With r²SCANh, we obtain for triclinic BaZnGe₂S₆ (P1) a formation energy of -1.0 eV/atom.
With r²SCAN, we obtain for orthorhombic LiTiVO₅ (Aem2) a formation energy of -2.8 eV/atom.